DFT results

According to PBE+D3(BJ), Cr_V in trigonal WVS3Se (P3m1, trigonal) (site fraction 1/4) has a lattice constant a of 3.165 Å, a lattice constant c of 12.09 Å, a mean distance from the doped site to its 6 nearest neighbours of 2.370 Å and a change in volume per atom of -0.856 %.